DFT results

When RaPbSn intermetallic (P3m1, no. 156) is calculated with r2SCAN, the electron effective mass is 0.13 mₑ.

We ran r2SCAN on BaCu2SbAs (P4/nmm) and found that its bulk modulus B is 67 GPa.